[AM05] CuGaBTe4 in I-4, -1% uniaxial strain along [001]: density of states within about 0.2 eV of the Fermi level = 0.388 states/eV per atom, energy relative to the unstrained cell = 0.411 meV/atom, uniaxial stress, positive in tension = -0.367 GPa
[r²SCAN+rVV10] PdPtNi2 in R-3m, no. 166: density of states within about 0.2 eV of the Fermi level = 0.633 states/eV per atom, mean Fermi velocity = 4.880 10⁵ m/s, spin polarisation near the Fermi level = -51.27 %, largest spin moment on one atom = 0.962 μB